Calculated properties

Within HSE12, AsOF (P21) (+1% biaxial strain in the (010) plane) is found to have a calculated minimum vertical band gap of 6.074 eV.
Within HSE06+D3(BJ), CdI2-type silicon disulfide is found to have a calculated minimum vertical band gap of 2.906 eV.
ordered Ba₀.₅Sr₀.₅Zr₀.₅Ti₀.₅O₃ (F-43m) was studied in r2SCAN meta-GGA, where its calculated minimum vertical band gap equals 2.858 eV.
Within HSE06+D3(BJ), ordered Hf₀.₂₅Zr₀.₇₅S₀.₇₅Se₁.₂₅ (Cm) (at 2 gigapascals) is found to have a calculated minimum vertical band gap of 1.045 eV.
Experiment gives Al2Te3 (wurtzite, P63mc) an optical gap of 2.2 eV (300 K). Within DFT (PBEsol), aluminum telluride (Imm2) is found to have a calculated minimum vertical band gap of 0.868 eV.
AgBr₂Cl₂LiRb₂ (Pmm2) was studied in CAM-B3LYP, where its calculated minimum vertical band gap equals 7.383 eV and its median energy of optical transitions equals 13.39 eV.
Within r2SCAN meta-GGA, Cs3K2AgSb2 (R-3m) (-3.6% biaxial strain in the (10-10) plane) is found to have a calculated minimum vertical band gap of 1.612 eV.
C₁₂H₁₆CdN₂S₈ (C2/m) was studied in DSH, where its calculated minimum vertical band gap equals 3.630 eV.
BeCd₃SeTe₃ (Amm2) (cell parameters taken from BeZn₃SeTe₃) was studied in WC, where its calculated minimum vertical band gap equals 1.172 eV.
Within HSE06 hybrid DFT, C₆FeP₆Pb₂ (P-3) is found to have a calculated minimum vertical band gap of 1.871 eV.
AuRbS₂ (Cmcm) was studied in r2SCAN meta-GGA, where its calculated minimum vertical band gap equals 1.580 eV.
NaBaTiBiO6 (F-43m) (-1% biaxial strain in the (001) plane) was studied in TASK, where its calculated minimum vertical band gap equals 1.829 eV.